First-principles data

tellurobismuthite (Bi<sub>2</sub>Te<sub>3</sub>), P incorporated on the Bi sublattice (P<sub>Bi</sub>) by HSE06 (remark: this method missed its lab check) => stable dopant charge state q (the only one) 0.00 e
amorphous In-Zn oxide (In:Zn = 1:2), O atom (bonded to 2 In and 2 Zn; to 1 In and 3 Zn without the defect; 3.59 Å from the defect) at interstitial H (charge -1; as a hydroxyl; nearest metals Zn at 2.5 Å, Zn at 2.6 Å, Zn at 2.7 Å, Zn at 2.8 Å and Zn at 2.9 Å) by r2SCAN (remark: not checked against measurements; a learned potential made the glass; it may ionize in a larger cell; metals trap two of the electrons, and in HSE06 such forms are almost never as stable as charge +1; includes a lasting rearrangement of the glass; without the cell's charged background, about 0.2 eV higher per unit of positive charge; with the core hole its sign may differ) => O 1s binding energy shift without final-state effects, relative to the O average in the defect-free film 0.13 eV, initial-state ΔBE(O 1s) vs. the same atom without the defect -0.33 eV
TaN (P-62m), O migration by the interstitial mechanism, on the way O takes a site of N and pushes that atom out, in the fastest direction, within the (001) plane, under 1 bar each of H2O and H2, as if the solution stayed dilute and no compound formed by r2SCAN+rVV10 + harmonic transition-state theory on rescaled r2SCAN geometries and vibrations (remark: not checked against measurements; a lower path may have been missed; beyond the dilute limit, so only a formal value) => common logarithm of the permeability coefficient in atoms per metre per second at 100 °C -44.6, common logarithm of the permeability coefficient in atoms per metre per second at 400 °C -15.3, common logarithm of the permeability coefficient in atoms per metre per second at 800 °C -1.6
amorphous indium-gallium oxide (3:1 In:Ga), O atom (bonded to 3 In and 1 Ga at 1.93 to 2.27 Å), quenched structure 8, no defects by LAK on r2SCAN geometries (remark: such values missed their lab check; a learned potential made the glass) => C_Q (e²qQ/h) of ¹⁷O 1.62 MHz
an As vacancy near the interface of pseudomorphic Al0.25Ga0.75As on GaAs(001), 5.0 Å into the Al0.25Ga0.75As from interface 1, at a site bonded to 1 Al + 3 Ga by r2SCAN (remark: one site in one model; includes a wider rearrangement of the stack; not converged with the cell's size; the same calculation in HSE06 missed its lab check) => defect effective U parameter centered on charge state -1 0.44 eV
gaseous CoFCl, name: chlorofluorocobalt by binary-encounter-Bethe (BEB) theory on G0W0 levels//ωB97X-D3(BJ) (remark: not checked against measurements) => peak electron-impact TICS 7.49 Å², electron kinetic energy at the ionisation cross-section peak (E<sub>peak</sub>) 100 eV
α-cristobalite SiO<sub>2</sub>(101) surface with 4.9 single silanol groups per nm², band of the rock of CH3 bonded to C (mixed with the wag of CH2 bonded to C and Mo; the lower in wavenumber of 2 such; one mode per cell) at the reacting site after the step O-MoCl4* + BEt3 → O-MoEtCl3* + BEt2Cl (earlier: MoCl5 binds at O-H and loses Cl as HCl), computational cell 1.6 nm² in area by PBEsol (remark: such values missed their lab check in r2SCAN+rVV10; the product may have lower forms) => harmonic wavenumber 849 cm^-1
GeH<sub>4</sub> + HN(CH<sub>3</sub>)<sub>2</sub> → GeH<sub>3</sub>N(CH<sub>3</sub>)<sub>2</sub> + H<sub>2</sub> (gas-phase protonolysis) by CCSD(T)//ωB97X-D3(BJ) (remark: the same calculation in ωB97M-V missed its lab check on activation energies; its basis overbinds saddles with such heavy atoms, so the barrier is probably too low) => 298 K activation enthalpy for the singlet channel measured from the separated-reactant asymptote 179.5 kJ/mol
(10-10) 180° domain wall in wurtzite CuBr, zigzag domain wall with the IDB* atomic structure by r2SCAN+rVV10 (remark: not checked against measurements; the functionals may have ended in unlike forms of the wall; a lower form on the path isn't counted) => areal energy density of the domain wall -34.2 mJ/m²
non-crystalline HfO<sub>2</sub> with 6.7 F atoms per square nanometre, etch step *HfF5 + *O + HF(g) + HF(g) → *HfF5-F + *O-H + HF(g) (HF splitting its H-F bond over HfF5 and O, with a second HF as the proton's relay), at a site where one Hf atom starts bonded to F at 1.89, F at 2.06, F at 2.09, F at 2.15, F at 2.16, O at 1.96 Å, 1.19 nm² cell by HSE06-D3(BJ)//r2SCAN+rVV10 (remark: not checked against measurements; an adsorbed atom ends beneath the surface; one patch of a glass that a learned potential made; one site of one small amorphous model; the surface is metastable, as it has a lower form) => overall reaction energy at the most favorable site found, separated reactants to separated products -0.72 eV
gas-phase reaction MoCp2 + SiF(OH)(OSiH3)2 → MoH(OSiF(OSiH3)2)Cp2, second reactant: a molecular model of a silanol beside a fluoride; surface modeled: silica by PBE0-D3(BJ)//ωB97X-D3(BJ) (remark: not checked against measurements) => activation enthalpy at 298 K relative to the separated reactants on the triplet surface 60.8 kJ/mol
the reaction CH2CCHC(CH)O* → CH2CCHCO* + CH* on Al/Ru-terminated RuAl(110) by rev-vdW-DF2 => C–C separation in the transition state of the bond undergoing scission 1.99 Å, magnitude of the TS imaginary frequency with the slab atoms held fixed 194 cm^-1, Bader charge on the adsorbate in the transition state (net) -2.21 e, ΔZPE‡ (forward) -0.08 eV
2H-MoS2 (P63/mmc), Cl on S's site next to O on S's site, 2H polytype, at the measured lattice, charge +1, C3v symmetry, atom: the defect's O, with 3 Mo as neighbours by r2SCAN => largest wavenumber from the one-atom partial Hessian (rest of the lattice frozen) 496 cm^-1, single-atom vibrational frequency along the axis of intermediate stiffness with all other atoms frozen 486 cm^-1, lowest vibrational wavenumber from the single-atom partial Hessian (all other atoms frozen) 483 cm^-1
bare α-Al<sub>2</sub>O<sub>3</sub>(1-102) slab, ordered monolayer of the alcohol C4H10O (R-OH → RO* + H*, R = butyl, H* on a surface anion) by BEEF-vdW on rev-vdW-DF2 geometries (remark: not checked against measurements; a small difference, which magnifies errors; at one density or more, protons moved, so the layer isn't quite the equation's product) => differential reaction energy per molecule from 2.74 to 4.11 molecules/nm² (negative = favorable) -1.8 eV
GaN in the P63mc structure containing 6.1×10²⁰ hafnium impurities per cubic centimeter on 1.39% of the gallium lattice positions, without spin-orbit coupling, periodic arrangement of neutral dopant atoms, undoped bulk r2SCAN cell dimensions by LAK on r2SCAN geometries (remark: not checked against measurements) => mean position above E<sub>v</sub> of the Hf d level in the conduction band 4.81 eV, offset from the valence band maximum to the low-energy edge of the hafnium d resonance in the conduction band 4.64 eV, high-energy edge of the hafnium d level in the conduction band, measured from the top of the valence band 5.07 eV, proportion of states occupied in the conduction-band Hf d level 0.0 %, Hf weight (Hf d level in CB) 46 %
Rh (Fm-3m), (111) cleavage with Au replacing Rh atoms at the fracture plane, gold sheet concentration 4.0/nm², equivalent to 1 in every 4 primitive planar cells, neutral supercell, split at an interlayer distance of 2.19 Å by r2SCAN+rVV10 on r2SCAN geometries (remark: the same calculation in r2SCAN missed its lab check; r2SCAN probably overstates the clean faces' magnetism) => E<sub>seg</sub> per Au atom (bulk → relaxed cleavage surface, negative values weaken cohesion) -1.09 eV, relative change in relaxed work of separation with respect to the pure crystal -13.1 %